Simulation summary

Task: estimate the r2SCAN+rVV10 result for WO2 (space group R3m).
Answer: net magnetic moment μ 0.00 μ_B/atom